## alpha-quartz SiO2, N_O-Li_i complex, +1 charge state, S = 1/2, symmetry close to C1
HSE06 results
net unpaired spin on all lithium atoms combined: 0.00 electrons
net unpaired spin on all nitrogen atoms combined: 0.87 electrons
net unpaired spin on all oxygen atoms combined: 0.11 electrons
net unpaired spin on all silicon atoms combined: 0.01 electrons

## wurtzite ZnO, Li_Zn-Vac_Zn complex, net charge -1, spin quantum number 1, approx. C1 local symmetry
PBEsol on HSE06 geometries results
net unpaired spin on all lithium atoms combined: 0.00 electrons
net unpaired spin on all oxygen atoms combined: 1.78 electrons
net unpaired spin on all zinc atoms combined: 0.22 electrons